Within DFT-r2SCAN, orthorhombic LiTiO(PO₄) is found to have a √⟨u²⟩ per Cartesian component for Li at 0 K of 0.094 Å, a √⟨u²⟩ per Cartesian component for Ti at 0 K of 0.038 Å, a √⟨u²⟩ per Cartesian component for P at 0 K of 0.038 Å and a √⟨u²⟩ per Cartesian component for O at 0 K of 0.057 Å.
Tl₆TeO₁₂ [R-3, rhombohedral] was studied in DFT-r2SCAN, where its √⟨u²⟩ per Cartesian component for Tl at 0 K equals 0.032 Å, its √⟨u²⟩ per Cartesian component for Te at 0 K equals 0.029 Å and its √⟨u²⟩ per Cartesian component for O at 0 K equals 0.058 Å.
Y₂Se₂S [Cmcm, orthorhombic] was studied in DFT-r2SCAN, where its √⟨u²⟩ per Cartesian component for Y at 0 K equals 0.041 Å, its √⟨u²⟩ per Cartesian component for Se at 0 K equals 0.043 Å and its √⟨u²⟩ per Cartesian component for S at 0 K equals 0.050 Å.
BaAuAs [P63/mmc] was studied in r²SCAN+rVV10, where its √⟨u²⟩ per Cartesian component for Ba at 0 K equals 0.039 Å, its √⟨u²⟩ per Cartesian component for Au at 0 K equals 0.037 Å and its √⟨u²⟩ per Cartesian component for As at 0 K equals 0.044 Å.
Within r²SCAN+U, CoSc2TiO6 [R3] is found to have a √⟨u²⟩ per Cartesian component for Co at 0 K of 0.041 Å, a √⟨u²⟩ per Cartesian component for Sc at 0 K of 0.041 Å, a √⟨u²⟩ per Cartesian component for Ti at 0 K of 0.038 Å and a √⟨u²⟩ per Cartesian component for O at 0 K of 0.054 Å.
Cu2ZnF8 [P21/c] was studied in DFT-r2SCAN, where its √⟨u²⟩ per Cartesian component for Cu at 0 K equals 0.043 Å, its √⟨u²⟩ per Cartesian component for Zn at 0 K equals 0.045 Å and its √⟨u²⟩ per Cartesian component for F at 0 K equals 0.068 Å.
Within DFT-r2SCAN, NaBa₃RuO₆ (sodium barium ruthenium oxide) [R-3c, rhombohedral] is found to have a √⟨u²⟩ per Cartesian component for Na at 0 K of 0.061 Å, a √⟨u²⟩ per Cartesian component for Ba at 0 K of 0.036 Å, a √⟨u²⟩ per Cartesian component for Ru at 0 K of 0.031 Å and a √⟨u²⟩ per Cartesian component for O at 0 K of 0.059 Å.
Within r²SCAN+U, Cr₂SiO₄ [Fddd, orthorhombic] is found to have a √⟨u²⟩ per Cartesian component for Cr at 0 K of 0.043 Å, a √⟨u²⟩ per Cartesian component for Si at 0 K of 0.040 Å and a √⟨u²⟩ per Cartesian component for O at 0 K of 0.055 Å.
low-temperature tetragonal La₂NiO₄ was studied in r²SCAN+U, where its √⟨u²⟩ per Cartesian component for La at 0 K equals 0.034 Å, its √⟨u²⟩ per Cartesian component for Ni at 0 K equals 0.039 Å and its √⟨u²⟩ per Cartesian component for O at 0 K equals 0.062 Å.
MgSbF6 [R-3] was studied in DFT-r2SCAN, where its √⟨u²⟩ per Cartesian component for Mg at 0 K equals 0.053 Å, its √⟨u²⟩ per Cartesian component for Sb at 0 K equals 0.037 Å and its √⟨u²⟩ per Cartesian component for F at 0 K equals 0.072 Å.
Within DFT-r2SCAN, BaSr₄Au₂O₈ (barium strontium gold oxide) [I4/mmm, tetragonal] is found to have a √⟨u²⟩ per Cartesian component for Ba at 0 K of 0.037 Å, a √⟨u²⟩ per Cartesian component for Sr at 0 K of 0.042 Å, a √⟨u²⟩ per Cartesian component for Au at 0 K of 0.029 Å and a √⟨u²⟩ per Cartesian component for O at 0 K of 0.059 Å.
Within DFT-r2SCAN, Na₄Ga₃Si₃O₁₂Br sodalite is found to have a √⟨u²⟩ per Cartesian component for Na at 0 K of 0.068 Å, a √⟨u²⟩ per Cartesian component for Ga at 0 K of 0.039 Å, a √⟨u²⟩ per Cartesian component for Si at 0 K of 0.043 Å, a √⟨u²⟩ per Cartesian component for O at 0 K of 0.061 Å and a √⟨u²⟩ per Cartesian component for Br at 0 K of 0.058 Å.
Within r²SCAN+rVV10, Bi3InTe6 [R3m] is found to have a √⟨u²⟩ per Cartesian component for Bi at 0 K of 0.038 Å, a √⟨u²⟩ per Cartesian component for In at 0 K of 0.048 Å and a √⟨u²⟩ per Cartesian component for Te at 0 K of 0.042 Å.
Within DFT-r2SCAN, BiTiSbO₆ [P-31c, trigonal] is found to have a √⟨u²⟩ per Cartesian component for Bi at 0 K of 0.034 Å, a √⟨u²⟩ per Cartesian component for Ti at 0 K of 0.041 Å, a √⟨u²⟩ per Cartesian component for Sb at 0 K of 0.031 Å and a √⟨u²⟩ per Cartesian component for O at 0 K of 0.057 Å.
2H-PbI₂ was studied in r²SCAN+rVV10, where its √⟨u²⟩ per Cartesian component for Pb at 0 K equals 0.045 Å and its √⟨u²⟩ per Cartesian component for I at 0 K equals 0.050 Å.
Sr₄IrO₆ (strontium iridium oxide) [R-3c, rhombohedral] was studied in DFT-r2SCAN, where its √⟨u²⟩ per Cartesian component for Sr at 0 K equals 0.039 Å, its √⟨u²⟩ per Cartesian component for Ir at 0 K equals 0.026 Å and its √⟨u²⟩ per Cartesian component for O at 0 K equals 0.058 Å.
Within DFT-r2SCAN, Ba₃Sc₂MoO₉ (barium scandium molybdenum oxide) [P-3m1, trigonal] is found to have a √⟨u²⟩ per Cartesian component for Ba at 0 K of 0.036 Å, a √⟨u²⟩ per Cartesian component for Sc at 0 K of 0.039 Å, a √⟨u²⟩ per Cartesian component for Mo at 0 K of 0.030 Å and a √⟨u²⟩ per Cartesian component for O at 0 K of 0.060 Å.
Within DFT-r2SCAN, C14 NbCo₂ is found to have a √⟨u²⟩ per Cartesian component for Nb at 0 K of 0.039 Å and a √⟨u²⟩ per Cartesian component for Co at 0 K of 0.041 Å.
Within DFT-r2SCAN, Nd₄O₄Se₃ [Amm2, orthorhombic] is found to have a √⟨u²⟩ per Cartesian component for Nd at 0 K of 0.033 Å, a √⟨u²⟩ per Cartesian component for O at 0 K of 0.055 Å and a √⟨u²⟩ per Cartesian component for Se at 0 K of 0.045 Å.
Within DFT-r2SCAN, RbGaCr₂O₈ (rubidium gallium chromium oxide) [C2/m, monoclinic] is found to have a √⟨u²⟩ per Cartesian component for Rb at 0 K of 0.055 Å, a √⟨u²⟩ per Cartesian component for Ga at 0 K of 0.041 Å, a √⟨u²⟩ per Cartesian component for Cr at 0 K of 0.041 Å and a √⟨u²⟩ per Cartesian component for O at 0 K of 0.065 Å.
Within DFT-r2SCAN, LiNi₂P₂ (lithium nickel phosphide) [I4/mmm, tetragonal] is found to have a √⟨u²⟩ per Cartesian component for Li at 0 K of 0.104 Å, a √⟨u²⟩ per Cartesian component for Ni at 0 K of 0.043 Å and a √⟨u²⟩ per Cartesian component for P at 0 K of 0.046 Å.
CdI2-type RhTe₂ was studied in r²SCAN+rVV10, where its √⟨u²⟩ per Cartesian component for Rh at 0 K equals 0.037 Å and its √⟨u²⟩ per Cartesian component for Te at 0 K equals 0.038 Å.
Within DFT-r2SCAN, CrSbTe [P2₁3, cubic] is found to have a √⟨u²⟩ per Cartesian component for Cr at 0 K of 0.043 Å, a √⟨u²⟩ per Cartesian component for Sb at 0 K of 0.037 Å and a √⟨u²⟩ per Cartesian component for Te at 0 K of 0.036 Å.
Ca₆NbO₈ (calcium niobium oxide) [Fm-3m, cubic] was studied in DFT-r2SCAN, where its √⟨u²⟩ per Cartesian component for Ca at 0 K equals 0.046 Å, its √⟨u²⟩ per Cartesian component for Nb at 0 K equals 0.032 Å and its √⟨u²⟩ per Cartesian component for O at 0 K equals 0.057 Å.
Within DFT-r2SCAN, FeAl [P4/mmm] is found to have a √⟨u²⟩ per Cartesian component for Fe at 0 K of 0.044 Å and a √⟨u²⟩ per Cartesian component for Al at 0 K of 0.050 Å.
Within r²SCAN+U, double perovskite Ba₂MnMoO₆ is found to have a √⟨u²⟩ per Cartesian component for Ba at 0 K of 0.037 Å, a √⟨u²⟩ per Cartesian component for Mn at 0 K of 0.042 Å, a √⟨u²⟩ per Cartesian component for Mo at 0 K of 0.031 Å and a √⟨u²⟩ per Cartesian component for O at 0 K of 0.062 Å.
intermetallic Zr₂Ni₂GaBi [I-42d, tetragonal] was studied in DFT-r2SCAN, where its √⟨u²⟩ per Cartesian component for Zr at 0 K equals 0.035 Å, its √⟨u²⟩ per Cartesian component for Ni at 0 K equals 0.040 Å, its √⟨u²⟩ per Cartesian component for Ga at 0 K equals 0.040 Å and its √⟨u²⟩ per Cartesian component for Bi at 0 K equals 0.028 Å.
Within DFT-r2SCAN, RbC₂O₂ [C2/m, monoclinic] is found to have a √⟨u²⟩ per Cartesian component for Rb at 0 K of 0.055 Å, a √⟨u²⟩ per Cartesian component for C at 0 K of 0.064 Å and a √⟨u²⟩ per Cartesian component for O at 0 K of 0.076 Å.
La₂ZnPtO₆ (lanthanum zinc platinum oxide) [R-3, rhombohedral] was studied in DFT-r2SCAN, where its √⟨u²⟩ per Cartesian component for La at 0 K equals 0.035 Å, its √⟨u²⟩ per Cartesian component for Zn at 0 K equals 0.039 Å, its √⟨u²⟩ per Cartesian component for Pt at 0 K equals 0.025 Å and its √⟨u²⟩ per Cartesian component for O at 0 K equals 0.062 Å.
K₂CuVS₄ (potassium copper vanadium sulfide) [Fddd, orthorhombic] was studied in r²SCAN+rVV10, where its √⟨u²⟩ per Cartesian component for K at 0 K equals 0.067 Å, its √⟨u²⟩ per Cartesian component for Cu at 0 K equals 0.052 Å, its √⟨u²⟩ per Cartesian component for V at 0 K equals 0.044 Å and its √⟨u²⟩ per Cartesian component for S at 0 K equals 0.058 Å.
Within DFT-r2SCAN, Cu₃Si (copper silicide) [I4/mmm, tetragonal] is found to have a √⟨u²⟩ per Cartesian component for Cu at 0 K of 0.043 Å and a √⟨u²⟩ per Cartesian component for Si at 0 K of 0.051 Å.
CaMgSe2 [R-3m] was studied in DFT-r2SCAN, where its √⟨u²⟩ per Cartesian component for Ca at 0 K equals 0.051 Å, its √⟨u²⟩ per Cartesian component for Mg at 0 K equals 0.064 Å and its √⟨u²⟩ per Cartesian component for Se at 0 K equals 0.043 Å.